Computed values

| compound | system | method | remark | BE(Hf 4f7/2) − BE(Hf 4f7/2, Hf bonded to 4 N in gaseous Hf(NMe2)4) [eV] |
|---|---|---|---|---|
| bare (10$\bar{1}$0) face of AlN | Hf atom (bonded to 4 N, and to 2 N of the surface) of intact adsorbed Hf(NMe2)4, coverage 0.59 per nm² | HSE06 ΔSCF on r2SCAN+rVV10 geometries | not checked against measurements; partly dissociated, with a bond stretched by over 18%; less sure for a transition metal in a compound | 1.31 |